[r²SCAN] ZnLa2P4 (P-4m2, no. 115): colour CIELAB (L*) = 63, colour CIELAB (a*) = 2, colour CIELAB (b*) = -5, colour CIELAB (C*) = 5
[r2SCAN shifted to the HSE06 gap] RbC2N7O6 (P-1): onset of direct absorption at 1 per μm = 4.06 eV, calculated onset above band gap = 0.16 eV, onset of direct absorption at 10 per μm = 4.37 eV, direct absorption at 589 nm = 0.00 per μm, efficiency of an ideal solar cell 0.5 μm thick by direct absorption = 0.0 %
[r²SCAN] Al4Pt4Ba3 (Cmcm, no. 63): mean Bader charge (Ba) = 1.26 e, mean Bader charge (Pt) = -2.70 e, mean Bader charge (Al) = 1.76 e
[r²SCAN] InPdLa (P-62m, no. 189): colour CIELAB (L*) = 78, colour CIELAB (a*) = 0.00, colour CIELAB (b*) = 8, colour CIELAB (C*) = 8